First-principles data

Within DFT (r2SCAN), Co3Ni2Si10 (space group Immm) (+2% biaxial strain in the (001) plane, other dimensions held) is found to have a mean nearest-neighbour distance of 2.309 Å, a minimum first-shell distance around Ni of 2.345 Å and a maximum distance from Ni to its first-shell neighbors of 2.383 Å.

RuCoNiSi6 (space group No. 156) (+2% uniaxial deformation along [1-100], cell otherwise fixed) was studied in SevenNet-l3i5 (machine-learned potential), where its E(ε) − E(0) equals 3.019 meV per atom and its tension-positive uniaxial stress equals 3.442 GPa.